First-principles data

nitratine (NaNO3) (R-3c) / AM05 (remark: doubtful: it includes the strain energy of another functional's geometry) / E_form: -0.99 eV atom⁻¹; vs experiment: formation enthalpy -467.58 kJ/mol, or -0.96923 eV/atom (single crystal, 298.15 K)
HfTiGe2Si2 (F222) / MACE-MPA-0 (machine-learned potential) / E_form: -0.44 eV atom⁻¹
ScInGa2Al4O12 (Pm) / MACE-MPA-0 (machine-learned potential) / E_form: -2.67 eV atom⁻¹
CdSnS₂ (P4/mmm) / PBE+D3(BJ) / E_form: -0.60 eV atom⁻¹
Bi2O2IBr (Pmn21) / DFT-PBEsol / E_form: -1.08 eV atom⁻¹
MgHgSeTe (R3m) / SevenNet-0 (machine-learned potential) / E_form: -0.59 eV atom⁻¹
RuPdGeSi (P2₁) / PET-MAD-S 1.6 (machine-learned potential) / E_form: -0.45 eV atom⁻¹
K₂Pb₃P (R3̄m) / DFT-PBE / E_form: -0.12 eV atom⁻¹
La₃YN₄ (Pm3̄m) / MACE-MPA-0 (machine-learned potential) / E_form: -1.42 eV atom⁻¹
Sn₂Ge₃Si₇ (P3m1) / rVV10 (remark: doubtful: it includes the strain energy of another functional's geometry) / E_form: 0.12 eV atom⁻¹
hexagonal Pd₂Si / DFT-r2SCAN (remark: doubtful: it includes the strain energy of another functional's geometry) / E_form: -0.69 eV atom⁻¹; vs experiment: formation enthalpy -240.2 kJ/mol
Be₂Cd₂HgTe₅ (R3m) / PET-OMAD-S (machine-learned potential) / E_form: -0.23 eV atom⁻¹
Cs₂PdHgCl₆ (I4/mmm) / PW91 / E_form: -1.37 eV atom⁻¹
rammelsbergite (NiAs₂) (Pnnm) / MACE-MPA-0 (machine-learned potential) / E_form: -0.26 eV atom⁻¹
low quartz (SiO₂) / r2SCAN+rVV10 (remark: doubtful: it includes the strain energy of another functional's geometry) / E_form: -3.08 eV atom⁻¹; vs experiment: formation enthalpy -910.94 kJ/mol (alpha quartz)
Fe₃Ir₄In (Pmmm) / DFT-PBE (remark: doubtful: it includes the strain energy of another functional's geometry) / E_form: 0.10 eV atom⁻¹